Simulation summary

r2SCAN shifted to the HSE06 gap run on orthorhombic AlInMnS4 (space group Imma) finished: refractive index at 589 nm (along a) = 2.57, refractive index at 589 nm (along b) = 2.60, refractive index at 589 nm (along c) = 2.59